Simulation summary

Compound; Theory; Remark; Result
junction between GaN and In0.125Al0.5Ga0.375N (substrate: GaN(10−10)); HSE06 + spin-orbit coupling; this method failed a lab check: barrier for holes; hole barrier from GaN into In0.125Al0.5Ga0.375N 0.118 eV
junction between K0.5Na0.5Ta0.25Nb0.75O3 and LaAl0.5Sc0.5O3 (substrate: BaTiO3(001)); a dielectric-dependent hybrid + spin-orbit coupling; -; "hole barrier from K0.5Na0.5Ta0.25Nb0.75O3 into LaAl0.5Sc0.5O3 0.106 eV; calculated energy gap of K0.5Na0.5Ta0.25Nb0.75O3 3.08 eV; calculated energy gap of LaAl0.5Sc0.5O3 6.23 eV"
junction between β-Al1.25Ga0.75O3 and β-AlIn0.5Ga0.5O3 (substrate: β-Al0.75Ga1.25O3(010)); a dielectric-dependent hybrid + spin-orbit coupling; this method failed a lab check: barrier for holes; hole barrier from β-Al1.25Ga0.75O3 into β-AlIn0.5Ga0.5O3 0.0270 eV
junction between Ba0.5Sr0.5HfO3 and Sr0.5Pb0.5HfO3 (substrate: Sr0.5Pb0.5HfO3(001)); a dielectric-dependent hybrid + spin-orbit coupling; -; "hole barrier from Ba0.5Sr0.5HfO3 into Sr0.5Pb0.5HfO3 -1.20 eV; calculated energy gap of Ba0.5Sr0.5HfO3 5.97 eV; calculated energy gap of Sr0.5Pb0.5HfO3 4.27 eV"
junction between BaHf0.25Ti0.75O3 and Sr0.5Pb0.5HfO3 (substrate: KTa0.75Nb0.25O3(001)); a dielectric-dependent hybrid + spin-orbit coupling; -; "hole barrier from BaHf0.25Ti0.75O3 into Sr0.5Pb0.5HfO3 -0.648 eV; calculated energy gap of BaHf0.25Ti0.75O3 3.46 eV; calculated energy gap of Sr0.5Pb0.5HfO3 3.88 eV"
junction between Al0.4375Ga0.5625N and AlN (substrate: Al0.4375Ga0.5625N(0001)); HSE06 + spin-orbit coupling; this method failed a lab check: barrier for holes; hole barrier from Al0.4375Ga0.5625N into AlN 0.277 eV
junction between KTa0.5Nb0.5O3 and KNbO3 (substrate: SrTiO3(001)); a dielectric-dependent hybrid + spin-orbit coupling; -; "hole barrier from KTa0.5Nb0.5O3 into KNbO3 -0.0914 eV; calculated energy gap of KTa0.5Nb0.5O3 3.38 eV; calculated energy gap of KNbO3 2.98 eV"
junction between YScO3 and CaTiO3 (substrate: SrTiO3(001)); a dielectric-dependent hybrid + spin-orbit coupling; -; "hole barrier from YScO3 into CaTiO3 -0.144 eV; calculated energy gap of YScO3 6.84 eV; calculated energy gap of CaTiO3 3.83 eV"
junction between Mg0.125Zn0.875O and Mg0.125Cd0.125Zn0.75O (substrate: GaN(10−10)); HSE06 + spin-orbit coupling; this method failed a lab check: barrier for holes; hole barrier from Mg0.125Zn0.875O into Mg0.125Cd0.125Zn0.75O -0.0581 eV
junction between β-Al0.75In0.25GaO3 and β-Al0.5In0.5GaO3 (substrate: β-Al0.75In0.25GaO3(010)); a dielectric-dependent hybrid + spin-orbit coupling; this method failed a lab check: barrier for holes; hole barrier from β-Al0.75In0.25GaO3 into β-Al0.5In0.5GaO3 -0.212 eV
junction between In0.5Al0.5As and AlAs (substrate: AlAs(110)); HSE06 + spin-orbit coupling; -; "hole barrier from In0.5Al0.5As into AlAs 0.523 eV; calculated energy gap of AlAs 1.99 eV"
junction between AlAs and Si0.125Ge0.78125Sn0.09375 (substrate: Ge(110)); HSE06 + spin-orbit coupling; -; "hole barrier from AlAs into Si0.125Ge0.78125Sn0.09375 -1.34 eV; calculated energy gap of AlAs 1.97 eV; calculated energy gap of Si0.125Ge0.78125Sn0.09375 0.587 eV"
junction between β-Al0.25In0.25Ga1.5O3 and β-Al0.5Ga1.5O3 (substrate: β-Al0.5Ga1.5O3(010)); a dielectric-dependent hybrid + spin-orbit coupling; this method failed a lab check: barrier for holes; hole barrier from β-Al0.25In0.25Ga1.5O3 into β-Al0.5Ga1.5O3 0.00279 eV
β-Al0.75In0.25GaO3/β-Ga2O3 on β-Al0.75In0.25GaO3(010); a dielectric-dependent hybrid + spin-orbit coupling; this method failed a lab check: barrier for holes; hole barrier from β-Al0.75In0.25GaO3 into β-Ga2O3 0.0204 eV
junction between InAs0.375P0.625 and Zn0.3125Cd0.6875Se (substrate: InP(110)); HSE06 + spin-orbit coupling; -; "hole barrier from InAs0.375P0.625 into Zn0.3125Cd0.6875Se 0.607 eV; calculated energy gap of InAs0.375P0.625 0.977 eV; calculated energy gap of Zn0.3125Cd0.6875Se 1.56 eV"
junction between ZnO and Mg0.3125Zn0.6875O (substrate: GaN(10−10)); HSE06 + spin-orbit coupling; this method failed a lab check: barrier for holes; hole barrier from ZnO into Mg0.3125Zn0.6875O 0.265 eV